cubic mercury(II) telluride (HgTe) [F4̄3m, no. 216], at 8 GPa by DFT (PBEsol) -> longitudinal wave speed cL in a polycrystal 3.216 km s⁻¹, transverse acoustic velocity vT in polycrystalline form 0.983 km s⁻¹, ΘD (elastic) 106.8 K [experimental value: HgTe (F-43m) at ambient pressure: longitudinal speed of sound = 2.76 km/s (298 K); HgTe (sphalerite, F-43m) at ambient pressure: Debye temperature = 142 K (0 K)]
rhombohedral ordered Sc₀.₅Al₀.₅N [R3m, no. 160], -0.8% uniaxial strain along [1-100] by DFT (PBEsol) -> longitudinal wave speed cL in a polycrystal 8.467 km s⁻¹, transverse acoustic velocity vT in polycrystalline form 4.047 km s⁻¹, ΘD (elastic) 587.2 K
MgZn2O3 [I-4m2], +1.5% uniaxial strain along [001] by DFT (PBEsol) -> longitudinal wave speed cL in a polycrystal 6.340 km s⁻¹, transverse acoustic velocity vT in polycrystalline form 2.945 km s⁻¹, ΘD (elastic) 433.3 K
Al4AsP3 [P-43m] by GFN1-xTB (tight binding) -> longitudinal wave speed cL in a polycrystal 6.615 km s⁻¹, transverse acoustic velocity vT in polycrystalline form 3.633 km s⁻¹, ΘD (elastic) 434.2 K
Ga3BP4 [P-43m] by PET-OMAD-S (machine-learned potential) -> longitudinal wave speed cL in a polycrystal 6.420 km s⁻¹, transverse acoustic velocity vT in polycrystalline form 3.616 km s⁻¹, ΘD (elastic) 460.2 K
orthorhombic zirconium tantalum silicide (ZrTaSi) [Ima2, no. 46] by DFT (PBEsol) -> longitudinal wave speed cL in a polycrystal 5.862 km s⁻¹, transverse acoustic velocity vT in polycrystalline form 3.480 km s⁻¹, ΘD (elastic) 444.6 K
cubic TiTaMo₂ intermetallic [Fm3̄m, no. 225] by PET-MAD-S 1.6 (machine-learned potential) -> longitudinal wave speed cL in a polycrystal 4.717 km s⁻¹, transverse acoustic velocity vT in polycrystalline form 2.111 km s⁻¹, ΘD (elastic) 278.8 K
half-Heusler BiCuMg by PET-OMAD-S (machine-learned potential) -> longitudinal wave speed cL in a polycrystal 3.573 km s⁻¹, transverse acoustic velocity vT in polycrystalline form 1.967 km s⁻¹, ΘD (elastic) 236.0 K